First-principles data

crystal & system & functional & remark & work function shift relative to the uncoated surface, from the vacuum potential step in the absence of band bending [eV] \\
\hline
bare anatase TiO$_2$(101) slab & ordered monolayer of the carboxylic acid C13H23F3O2 (R-COOH → RCOO* + H*, R = 12,12,12-trifluorododecyl, H* on a surface anion), 2.58 molecules per nm², 1 per cell & BEEF-vdW on rev-vdW-DF2 geometries & this kind of calculation missed its lab check; such changes were mostly too negative & -0.83 \\